Computed values

| crystal | space group | functional | mean electron effective mass [electron masses] |
|---|---|---|---|
| monoclinic GePbS6Se2Zr2 | Cm | vdW-DF3-opt1 | 0.52 |